Calculated properties

Crystal & Symmetry & Case & Method & Lowest optical phonon at the zone centre (negative if imaginary) [cm⁻¹] \\
\hline
NiMo & P6̄m2, #187 & - & SevenNet-0 (machine-learned potential) & 114.8 \\
romarchite (SnO) & - & -1.5% biaxial strain in the (001) plane & PBE+D3(BJ) & 114.0 \\
WMo₃O₁₂ & Pm, #6 & -2.4% biaxial strain in the (001) plane & rVV10 & 42.01 \\
Bi3Sb & Pm & - & PET-OMAD-S (machine-learned potential) & 30.40 \\